Relaxed structures from a DFT study of a free-standing (001) film of 6 cation layers cut from antipolar orthorhombic (Pbca) Hf0.5Zr0.5O2; indexed on a 10.0 × 5.2 × 5.1 Å cell, Hf and Zr in alternate planes, with 2 × (O replaced by NH) on each face per 53 Å² cell

They can include metastable forms, forms that only their symmetry keeps from distorting, and reference structures, such as a clean host or a free molecule. Many lattices were held, and may come from another functional. Learned potentials proposed many of the starting structures, and made any amorphous part.

A film (4 H, 12 Hf, 4 N, 44 O and 12 Zr atoms), relaxed in r2SCAN+rVV10:
76
Lattice="5.238 0 0 0 10.0239 0 0 0 31.1" pbc="T T F"
H 1.595 0.15 6.986
H 4.319 4.895 6.993
N 4.182 5.149 7.968
N 1.478 9.912 7.962
O 4.005 2.127 8.465
O 1.382 2.864 8.487
Zr 3.022 3.681 9.121
Hf 0.392 1.316 9.157
Zr 2.646 8.904 9.31
Hf 0.027 6.139 9.362
O 4.496 7.937 9.749
O 1.866 7.111 9.779
O 3.853 0.244 10.421
O 1.23 4.796 10.447
O 3.942 5.242 10.566
O 1.34 9.823 10.551
O 0.735 2.123 11.122
O 3.349 2.883 11.14
Hf 2.388 6.143 11.706
Zr 5.012 8.889 11.7
Hf 2.477 1.158 11.789
Zr 5.095 3.842 11.799
O 0.605 7.104 12.331
O 3.214 7.932 12.303
O 3.993 0.245 12.996
O 1.369 4.808 13.018
O 1.239 9.81 13.034
O 3.852 5.26 13.052
O 1.977 2.109 13.666
O 4.609 2.912 13.71
Hf 0.199 1.146 14.314
Zr 2.808 3.858 14.32
Hf 0.162 6.171 14.251
Zr 2.779 8.858 14.25
O 1.945 7.113 14.896
O 4.583 7.933 14.856
O 3.868 0.255 15.517
O 1.247 4.8 15.537
O 3.993 5.267 15.582
O 1.375 9.812 15.563
O 0.678 2.101 16.203
O 3.278 2.921 16.244
Hf 2.461 1.159 16.848
Zr 5.083 3.846 16.849
Hf 2.424 6.158 16.786
Zr 5.053 8.87 16.78
O 0.646 7.121 17.434
O 3.251 7.924 17.389
O 4.009 0.249 18.048
O 1.383 4.799 18.066
O 3.868 5.257 18.104
O 1.253 9.82 18.081
O 2.018 2.092 18.768
O 4.647 2.92 18.796
Hf 0.145 6.17 19.31
Zr 2.765 8.854 19.301
Hf 0.235 1.132 19.393
Zr 2.849 3.877 19.399
O 1.888 7.135 19.977
O 4.512 7.895 19.959
O 3.918 0.231 20.532
O 1.283 4.812 20.548
O 4.008 5.256 20.679
O 1.393 9.808 20.653
O 0.757 2.1 21.319
O 3.365 2.926 21.351
Hf 2.596 1.127 21.737
Zr 5.214 3.892 21.789
Hf 2.231 6.328 21.943
Zr 4.839 8.694 21.978
O 3.856 7.139 22.633
O 1.24 7.877 22.614
N 3.679 0.137 23.131
N 1.147 4.899 23.137
H 1.03 5.158 24.114
H 3.542 9.905 24.105

A film (4 H, 12 Hf, 4 N, 44 O and 12 Zr atoms), relaxed in r2SCAN+rVV10:
76
Lattice="5.238 0 0 0 10.0239 0 0 0 31.2" pbc="T T F"
H 1.618 0.131 7.022
H 4.339 4.875 7.027
N 4.2 5.131 8.001
N 1.498 9.895 7.998
O 4.019 2.109 8.503
O 1.396 2.848 8.52
Hf 0.408 1.299 9.191
Zr 3.036 3.665 9.154
Zr 2.666 8.886 9.348
Hf 0.044 6.122 9.395
O 1.884 7.094 9.814
O 4.514 7.921 9.782
O 3.869 0.227 10.46
O 1.244 4.781 10.484
O 3.956 5.226 10.596
O 1.355 9.808 10.585
O 0.747 2.108 11.156
O 3.36 2.867 11.174
Hf 2.405 6.129 11.741
Zr 5.03 8.873 11.736
Hf 2.487 1.141 11.825
Zr 5.105 3.828 11.832
O 3.231 7.918 12.337
O 0.623 7.088 12.365
O 4.003 0.23 13.036
O 1.38 4.792 13.055
O 3.866 5.247 13.082
O 1.252 9.793 13.067
O 1.982 2.092 13.7
O 4.614 2.898 13.743
Hf 0.2 1.131 14.347
Zr 2.811 3.844 14.349
Hf 0.182 6.159 14.287
Zr 2.799 8.844 14.288
O 1.974 7.096 14.924
O 4.608 7.92 14.89
O 3.881 0.234 15.574
O 1.261 4.791 15.59
O 4.001 5.252 15.601
O 1.382 9.795 15.587
O 0.668 2.088 16.23
O 3.269 2.905 16.268
Hf 2.459 6.158 16.825
Zr 5.082 8.848 16.828
Hf 2.43 1.134 16.873
Zr 5.053 3.844 16.87
O 0.674 7.079 17.438
O 3.28 7.935 17.412
O 3.984 0.25 18.121
O 1.371 4.776 18.134
O 3.876 5.25 18.127
O 1.253 9.803 18.112
O 1.948 2.082 18.763
O 4.576 2.915 18.789
Hf 0.258 6.161 19.349
Hf 0.141 1.153 19.404
Zr 2.76 3.835 19.407
Zr 2.885 8.849 19.365
O 2.057 7.092 19.906
O 4.699 7.933 19.877
O 4.006 5.27 20.594
O 1.373 9.785 20.576
O 3.925 0.23 20.761
O 1.304 4.822 20.781
O 0.677 2.186 21.24
O 3.29 2.835 21.287
Hf 2.257 1.08 21.79
Zr 4.877 3.946 21.842
Hf 2.628 6.328 21.905
Zr 0.038 8.681 21.936
O 3.449 8.057 22.372
O 0.838 6.964 22.464
N 1.159 0.081 23.186
N 3.694 4.966 23.192
H 3.739 5.211 24.178
H 1.223 9.846 24.167

A film (4 H, 12 Hf, 4 N, 44 O and 12 Zr atoms), relaxed in r2SCAN+rVV10:
76
Lattice="5.238 0 0 0 10.0239 0 0 0 31.1" pbc="T T F"
H 1.681 5.38 7.001
H 0.636 4.199 7.454
N 1.221 4.961 7.804
O 4.253 9.963 8.06
O 4.451 2.973 8.642
O 1.857 1.871 8.719
Hf 0.031 1.268 9.234
Zr 2.707 3.602 9.324
Zr 2.99 9.021 9.273
Hf 0.282 6.125 9.404
O 1.979 7.201 9.718
O 4.572 7.895 9.837
N 3.936 5.201 10.322
O 1.317 9.805 10.374
O 1.278 4.777 10.516
O 3.852 0.279 10.568
O 0.585 2.1 11.187
O 3.199 2.861 11.232
Zr 5.007 3.887 11.747
Hf 2.539 6.15 11.661
Zr 5.078 8.848 11.747
Hf 2.345 1.126 11.798
O 0.657 7.074 12.279
O 3.258 7.943 12.318
O 3.969 0.246 13.023
O 1.39 4.8 12.992
O 3.881 5.27 13.01
O 1.232 9.786 13.013
O 1.937 2.079 13.682
O 4.574 2.93 13.722
Hf 0.202 6.151 14.227
Hf 0.154 1.163 14.314
Zr 2.786 3.845 14.292
Zr 2.806 8.861 14.264
O 4.603 7.926 14.83
O 1.954 7.105 14.882
O 3.862 0.244 15.535
O 1.243 4.792 15.526
O 3.988 5.261 15.544
O 1.366 9.813 15.544
O 0.651 2.092 16.209
O 3.253 2.919 16.239
Hf 2.446 1.156 16.843
Zr 5.066 3.844 16.83
Hf 2.427 6.148 16.769
Zr 5.058 8.862 16.773
O 0.647 7.11 17.42
O 3.25 7.918 17.368
O 4.001 0.239 18.045
O 1.378 4.788 18.05
O 3.864 5.251 18.084
O 1.247 9.811 18.072
O 2.009 2.081 18.765
O 4.637 2.914 18.786
Hf 0.143 6.16 19.295
Zr 2.762 8.846 19.289
Hf 0.223 1.124 19.384
Zr 2.84 3.868 19.384
O 4.508 7.885 19.945
O 1.884 7.125 19.963
O 3.912 0.22 20.526
O 1.275 4.801 20.535
O 1.387 9.798 20.64
O 4 5.246 20.66
O 0.745 2.088 21.312
O 3.355 2.917 21.341
Hf 2.587 1.117 21.727
Zr 5.204 3.882 21.775
Hf 2.223 6.317 21.928
Zr 4.833 8.684 21.967
O 3.85 7.128 22.617
O 1.234 7.865 22.6
N 3.669 0.125 23.121
N 1.137 4.889 23.122
H 1.02 5.149 24.099
H 3.531 9.893 24.095

A film (4 H, 12 Hf, 4 N, 44 O and 12 Zr atoms), relaxed in r2SCAN+rVV10:
76
Lattice="5.238 0 0 0 10.0239 0 0 0 31.2" pbc="T T F"
H 4.142 0.211 7.008
H 1.408 4.834 7.022
N 1.478 5.097 8.001
N 4.182 9.988 7.993
O 1.803 1.958 8.73
O 4.43 3.052 8.816
Hf 0.011 1.323 9.284
Zr 2.603 3.676 9.253
Zr 3.004 8.965 9.343
Hf 0.385 6.098 9.398
O 1.966 7.204 9.945
O 4.591 7.852 9.896
O 3.952 5.248 10.424
O 1.335 9.839 10.403
O 3.872 0.263 10.594
O 1.267 4.779 10.614
O 0.579 2.084 11.283
O 3.176 2.927 11.311
Hf 2.378 1.153 11.836
Zr 4.989 3.844 11.822
Hf 2.501 6.171 11.783
Zr 5.122 8.85 11.777
O 0.694 7.097 12.421
O 3.305 7.935 12.394
O 1.269 9.791 13.048
O 3.999 0.244 13.062
O 1.382 4.795 13.078
O 3.894 5.269 13.063
O 1.957 2.07 13.748
O 4.59 2.93 13.774
Hf 0.217 6.153 14.315
Zr 2.834 8.861 14.316
Hf 0.17 1.151 14.359
Zr 2.784 3.841 14.355
O 1.989 7.102 14.946
O 4.623 7.924 14.914
O 3.877 0.24 15.603
O 1.258 4.794 15.618
O 3.991 5.252 15.597
O 1.373 9.806 15.583
O 0.641 2.09 16.254
O 3.245 2.912 16.287
Hf 2.46 6.163 16.841
Zr 5.084 8.852 16.846
Hf 2.414 1.14 16.886
Zr 5.035 3.848 16.884
O 3.278 7.942 17.426
O 0.673 7.081 17.453
O 3.975 0.257 18.139
O 3.87 5.256 18.139
O 1.248 9.807 18.122
O 1.362 4.778 18.151
O 1.936 2.084 18.78
O 4.564 2.922 18.806
Hf 0.129 1.159 19.418
Zr 2.748 3.838 19.422
Hf 0.252 6.163 19.364
Zr 2.879 8.854 19.379
O 2.051 7.094 19.917
O 4.693 7.937 19.889
O 3.997 5.273 20.606
O 1.364 9.79 20.587
O 3.917 0.234 20.777
O 1.295 4.825 20.797
O 0.665 2.19 21.257
O 3.278 2.839 21.303
Hf 2.246 1.084 21.803
Zr 4.865 3.95 21.857
Hf 2.619 6.332 21.917
Zr 0.028 8.685 21.947
O 3.439 8.061 22.384
O 0.827 6.967 22.471
N 1.152 0.082 23.2
N 3.684 4.972 23.207
H 3.726 5.219 24.192
H 1.225 9.84 24.177

A film (4 H, 12 Hf, 4 N, 44 O and 12 Zr atoms), relaxed in r2SCAN+rVV10:
76
Lattice="5.238 0 0 0 10.0239 0 0 0 30.8" pbc="T T F"
H 4.364 2.5 6.985
H 3.197 1.476 7.534
O 4.112 5.025 7.736
N 4.006 2.031 7.816
O 1.604 10 7.785
O 1.359 2.804 8.252
Hf 0.433 1.227 8.902
Zr 2.953 3.824 8.92
Hf 5.2 6.064 9.03
Zr 2.652 8.86 9.024
O 4.532 7.939 9.315
O 1.853 7.106 9.468
O 3.877 0.237 10.056
O 1.284 4.77 10.075
N 3.966 5.222 10.311
O 1.363 9.793 10.295
O 3.397 2.783 10.711
O 0.753 2.103 10.822
Hf 2.429 6.124 11.396
Zr 5.036 8.853 11.404
Hf 2.487 1.146 11.494
Zr 5.088 3.859 11.481
O 3.213 7.943 11.956
O 0.601 7.111 12.054
O 4.002 0.224 12.675
O 1.373 4.793 12.694
O 1.236 9.796 12.746
O 3.848 5.257 12.81
O 1.975 2.105 13.343
O 4.576 2.886 13.38
Zr 2.777 8.85 13.946
Hf 0.196 1.145 14.001
Zr 2.806 3.855 14.03
Hf 0.168 6.164 13.952
O 1.955 7.109 14.599
O 4.582 7.925 14.554
O 3.866 0.25 15.205
O 1.25 4.796 15.236
O 4 5.26 15.305
O 1.377 9.806 15.262
O 0.682 2.103 15.885
O 3.282 2.912 15.944
Hf 2.46 1.152 16.543
Hf 2.428 6.155 16.49
Zr 5.054 8.865 16.475
Zr 5.083 3.842 16.555
O 0.646 7.119 17.135
O 3.253 7.921 17.091
O 4.009 0.246 17.742
O 1.383 4.796 17.768
O 3.866 5.254 17.815
O 1.252 9.817 17.78
O 2.014 2.091 18.462
O 4.644 2.916 18.497
Hf 0.144 6.168 19.012
Zr 2.765 8.852 18.999
Hf 0.234 1.127 19.091
Zr 2.846 3.873 19.103
O 1.888 7.134 19.678
O 4.511 7.893 19.662
O 3.916 0.229 20.23
O 1.28 4.81 20.25
O 4.006 5.254 20.384
O 1.39 9.806 20.351
O 0.755 2.098 21.016
O 3.363 2.922 21.051
Hf 2.593 1.124 21.436
Zr 5.212 3.889 21.491
Hf 2.229 6.327 21.643
Zr 4.837 8.692 21.678
O 3.854 7.139 22.333
O 1.239 7.876 22.312
N 3.676 0.137 22.83
N 1.145 4.897 22.838
H 1.029 5.155 23.815
H 3.54 9.905 23.805

A film (4 H, 12 Hf, 4 N, 44 O and 12 Zr atoms), relaxed in r2SCAN+rVV10:
76
Lattice="5.238 0 0 0 10.0239 0 0 0 30.5" pbc="T T F"
H 4.362 2.507 6.983
H 3.195 1.483 7.53
O 4.109 5.029 7.738
N 4.004 2.037 7.813
O 1.597 10.001 7.784
O 1.357 2.806 8.253
Hf 0.428 1.229 8.901
Zr 2.95 3.826 8.921
Hf 5.197 6.065 9.032
Zr 2.647 8.862 9.022
O 4.528 7.941 9.316
O 1.848 7.109 9.47
O 3.872 0.24 10.048
O 1.281 4.772 10.077
N 3.964 5.225 10.314
O 1.36 9.796 10.293
O 3.394 2.786 10.709
O 0.747 2.106 10.821
Hf 2.425 6.125 11.399
Zr 5.033 8.853 11.401
Hf 2.483 1.15 11.492
Zr 5.085 3.861 11.484
O 3.21 7.943 11.956
O 0.601 7.115 12.061
O 3.999 0.225 12.663
O 1.369 4.796 12.697
O 1.233 9.799 12.744
O 3.843 5.26 12.817
O 1.971 2.109 13.342
O 4.571 2.888 13.378
Zr 2.772 8.851 13.94
Hf 0.189 1.147 13.997
Zr 2.801 3.855 14.037
Hf 0.165 6.162 13.958
O 1.947 7.117 14.619
O 4.574 7.921 14.554
O 3.856 0.248 15.182
O 1.245 4.796 15.238
O 3.998 5.26 15.319
O 1.371 9.808 15.263
O 0.669 2.105 15.881
O 3.28 2.909 15.947
Hf 2.451 1.15 16.542
Hf 2.428 6.159 16.504
Zr 5.053 8.867 16.464
Zr 5.083 3.839 16.561
O 3.283 7.901 17.122
O 0.645 7.121 17.159
O 4.011 0.249 17.683
O 1.383 4.788 17.757
O 3.855 5.238 17.838
O 1.247 9.808 17.803
O 2.015 2.103 18.44
O 4.644 2.932 18.544
Hf 0.133 6.163 19.009
Zr 2.769 8.874 19.016
Hf 0.19 1.114 19.101
Zr 2.821 3.842 19.1
O 1.87 7.118 19.678
O 4.46 7.798 19.792
N 3.89 0.214 20.186
O 1.256 4.784 20.207
O 1.335 9.785 20.423
O 3.981 5.252 20.453
O 0.767 2.097 21.03
O 3.325 2.93 21.184
Hf 2.656 1.055 21.468
Zr 5.207 3.851 21.479
Hf 2.188 6.241 21.599
Zr 4.904 8.84 21.58
O 1.258 7.818 22.246
O 1.021 4.988 22.716
N 3.85 7.052 22.688
O 3.745 0.02 22.762
H 4.659 6.498 22.972
H 3.49 7.521 23.517
